First-principles data

Sn4SiGe5 (Imm2), -1% biaxial strain in the (010) plane by r2SCAN meta-GGA => unit-cell parameter a 4.194 Å, lattice parameter b 4.276 Å, cell length c 29.90 Å, crystallographic density Dx 5.365 g/cc, mean distance to the closest neighbouring atom 2.551 Å, shortest Si–neighbor distance in the first coordination shell 2.464 Å